Calculated properties

Task: estimate the vdW-DF3-opt2 result for In2NbMoS4 (Pmm2).
Answer: formation enthalpy -0.9 eV per atom